{"compound": "Li4Ta2O7", "space_group": "#139", "method": "DFT-r2SCAN", "E_form [eV per atom]": -2.74}
{"compound": "BaFe2O4", "space_group": "#182", "method": "r²SCAN linear response", "linear-response magnon bandwidth W [meV]": 192, "linear-response Curie–Weiss temperature Θ_CW [K]": -1541, "spin-wave velocity v_sw from linear-response theory [km/s]": 60.1}
{"compound": "NaCrF3 perovskite", "method": "DFT-r2SCAN", "crystal density [g cm⁻³]": 3.45, "energy relative to competing phases [meV per atom]": 80, "cohesive energy [eV per atom]": 4.26}
{"compound": "RhAcN", "space_group": "#123", "method": "DFT-r2SCAN", "crystal density [g cm⁻³]": 9.74, "energy relative to competing phases [meV per atom]": 12, "cohesive energy [eV per atom]": 5.50, "DOS(E_F) [per eV per atom]": 0.42}